DFT results

amorphous Si0.7N0.13O0.09H0.08 (density 2.172 g/cm³); r2SCAN+rVV10 (remark: a learned potential made the glass); modulus of elasticity in tension 94.553 GPa; CN_avg 3.631; average bond distance 2.160 Å; ΔE_form -0.376 eV per atom; scalar pressure -2.765 GPa
amorphous In0.61Si0.2Mg0.19O1.51; r2SCAN+rVV10 (remark: a learned potential made the glass; this method failed its lab check; its conductivities tend to be low); Allen–Feldman κ at 100 K 0.389 W/mK; Allen–Feldman κ at 150 K 0.516 W/mK; Allen–Feldman κ at 200 K 0.603 W/mK; Allen–Feldman κ at 250 K 0.663 W/mK; Allen–Feldman κ at 400 K 0.756 W/mK; Allen–Feldman κ at 500 K 0.784 W/mK